Computed values

HISS gives a regular Zn-O bond near the interface of amorphous HfO2 on amorphous InGa3Zn2O8 (0.3 Å into the amorphous HfO2 from interface 1, total charge 0, reaction: Zn-O + H2 → Zn-H + H-O) (remark: one path at one site in one model; the bonds that change differ from those named; an end point may not be fully relaxed; may include a change elsewhere in the stack; the end differs between HSE06 and r2SCAN; not checked against measurements) a final-state energy, EFS, with the bare neutral site and H2 in the gas phase as the energy zero of 0.44 eV.

HSE06 hybrid DFT predicts that an O vacancy near the interface of monoclinic HfO2(001) on amorphous SiO2 (2.2 Å into the amorphous SiO2 from interface 1, total charge 0, reaction: Si-Si + H2 → Si-H + H-Si) (remark: one path at one site in one model; an end point may not be fully relaxed; may include a change elsewhere in the stack; the path dips below its end; not checked against measurements) has a final-state energy, EFS, with the bare neutral site and H2 in the gas phase as the energy zero of -0.50 eV.

r2SCAN meta-GGA predicts that O vacancy in the vicinity of the a-InGaZnO4/a-SiO2 interface (3.1 Å into the amorphous InGaZnO4 from interface 2, total charge 0, reaction: the O vacancy + H2 → 2 H on its cations) (remark: one path at one site in one model; an end point may not be fully relaxed; the path dips below its end; not checked against measurements) has a final-state energy, EFS, with the bare neutral site and H2 in the gas phase as the energy zero of 0.26 eV.